DFT results

GaAlP2 [P-4m2] by HSE06 -> density-of-states mass of the holes in HSE06 0.96 mₑ, complexity factor of the holes in HSE06 2.1, hole mass in HSE06, in the lightest direction 0.57 mₑ, hole mass in HSE06, in the heaviest direction 0.62 mₑ, least vertical distance from the holes' band to the next, near its edge, in HSE06 0.02 eV, assured complexity factor of the holes in HSE06 2.1
C4N6 [#64] by HSE06 with spin-orbit coupling where it matters, at 300 K -> density-of-states mass of the holes in HSE06 4.33 mₑ, density-of-states mass of the electrons in HSE06 3.17 mₑ
lithium metathioborate [#122] by HSE06 with spin-orbit coupling where it matters, at 300 K -> density-of-states mass of the holes in HSE06 0.51 mₑ
Na6Ge2S7 [#15] by HSE06 with spin-orbit coupling where it matters, at 300 K -> density-of-states mass of the holes in HSE06 8.16 mₑ